First-principles data

crystal	space group	functional	width of hyperbolic range [eV]	mean interband ε2 from 800 to 2500 nm
La$_{3}$MgPd$_{8}$	R3m	r²SCAN	0.00	41
Y$_{2}$Pd$_{5}$Ga$_{5}$	Pmmm	r²SCAN	0.00	40
Mg4RhGe	C2/c	r²SCAN	0.00	30
SrPtGa$_{3}$	Cmcm	r²SCAN	0.00	41
Sc$_{3}$Pd$_{2}$Al	P4/mmm	r²SCAN	0.00	29
CaRhPtGe$_{2}$	I$\bar{4}$m2	r²SCAN	0.00	30
CaScMg$_{2}$Au$_{4}$	R$\bar{3}$m	r²SCAN	0.00	36
Sr$_{3}$In$_{8}$	Immm	r²SCAN	0.00	25
V$_{2}$P	P$\bar{6}$2m	r²SCAN	0.00	57
La$_{4}$Bi$_{4}$O$_{3}$S$_{8}$F	I$\bar{4}$2m	r2SCAN+rVV10	0.93	5.1
MgNiRh$_{4}$Al$_{2}$	P4/mmm	r²SCAN	0.00	33
Pt$_{2}$As	P6$_{3}$/mmc	r²SCAN	0.00	46
Sr$_{2}$IrAgN	P4/mmm	r²SCAN	0.19	8.5
Ca$_{2}$Cu$_{5}$Zn$_{5}$	Pmmm	r²SCAN	0.00	35
Y$_{2}$NiZn$_{7}$	P$\bar{4}$m2	r²SCAN	0.00	37
Sn3SbTe2	I4mm	r2SCAN+rVV10	0.00	54
LaAl4	Imma	r²SCAN	0.00	55
Fe$_{5}$Sn	P$\bar{3}$m1	r²SCAN	0.00	32
MgCuGa	P$\bar{6}$2m	r²SCAN	0.00	59
CuAuAl4	P4/mmm	r²SCAN	0.00	25
Sr$_{2}$NiCuGa$_{2}$	Ibam	r²SCAN	0.00	24
AgAuTe$_{2}$	P4/mmm	r²SCAN	0.00	21
Ba$_{2}$ZnBi$_{5}$	I4mm	r2SCAN+rVV10	0.00	46
CaCu2Ge2	P4/nmm	r²SCAN	0.00	27